Formula & System & Functional & Remark & Quadrupole coupling C_Q of ¹⁷O [MHz] \\
\hline
amorphous InGaZnO_x (In/Ga/Zn molar ratio 2/1/3) & O atom (bonded to 1 In and 3 Zn; 3.40 Å from the defect) at interstitial H (charge -1; as H on metal; nearest metals Zn at 1.7 Å, Ga at 1.8 Å, In at 2.6 Å, Ga at 3.0 Å and Zn at 3.0 Å) & HSE06 on r²SCAN geometries & such values missed their lab check; a learned potential made the glass; usually not the lowest form at this charge & 2.19 \\